Calculated properties

Q: What does PBEsol give for MgTi3N4 (R-3m)?
A: The resistivity of a square wire of width 8 nm at 300 K is 56.0 uOhm cm.

Q: What does r²SCAN give for MoMnB₂ (Amm2)?
A: The max. atomic moment is 2.66 μB, the volume magnetization μ0M is 0.00 T, the absolute spin polarisation at the Fermi level is 0.0 % and the magnetic energy difference ΔE = E_other − EFM (lowest-energy other order) is -45 meV per magnetic atom.

Q: What does r2SCAN+rVV10 give for Na₃SbTe₄ (I4̄3m)?
A: The mean atomic volume is 31.8 Å³/atom.

Task: estimate the HSE06 result for CrSb₂S₄Br (C2/m).
Answer: computed minimum direct energy gap 1.66 eV

Task: estimate the r²SCAN result for AgAuI₂ (P4̄m2).
Answer: magnetic moment 0.00 μB/atom

Task: estimate the r²SCAN result for Cs₃K₄I (R3̄m).
Answer: computed band-gap energy 0.00 eV

Task: estimate the r²SCAN result for CrGa₄ (Im3̄m).
Answer: mass density 6.26 g/cm³, E_hull (compound itself excluded from the hull) -54 meV/atom, cohesive energy per atom 3.07 eV atom⁻¹ and N(EF) 0.08 per eV per atom

Task: estimate the HSE06 result for Ba₂ZrS₄ (I4/mmm).
Answer: ΔEf -2.13 eV atom⁻¹